DFT results

* CaCd2Cl6 in R3: r2SCAN+rVV10 conduction-band effective mass parallel to the ab plane 0.45 m₀, effective electron mass in the c direction 0.56 m₀